{"compound": "In2ThI6", "space_group": "P21/c", "system": "interstitial H", "method": "r2SCAN+rVV10, against HSE06's band edges", "donor ionization energy [eV]": 1.94, "acceptor level of interstitial hydrogen above the valence-band maximum [eV]": 1.00, "depth ΔE of the deepest defect level from the closer of E_c and E_v [eV]": 1.00}
{"compound": "PbIBr", "space_group": "P-3m1, No. 164", "method": "r2SCAN+rVV10", "ρ_calc [g/cc]": 5.94, "energy relative to competing phases [meV atom⁻¹]": 24, "cohesive energy per atom [eV/atom]": 2.88}
{"compound": "CsH", "space_group": "Cmcm, No. 63", "method": "r2SCAN+rVV10", "E_form [eV/atom]": -0.3, "measured": "CsH (Fm-3m): formation enthalpy = -55 kJ/mol"}
{"compound": "TlBePS4", "space_group": "I-4, No. 82", "method": "r2SCAN+rVV10", "ρ_calc [g/cc]": 3.95, "energy relative to competing phases [meV atom⁻¹]": 13, "cohesive energy per atom [eV/atom]": 3.80}